Ruddlesden–Popper Sr3Ti2O7 (I4/mmm), (101) surface, ending in half a plane of O over TiO, O and Sr by r²SCAN -> shift of the outer O atoms toward the vacuum, relative to the slab midplane -0.14 Å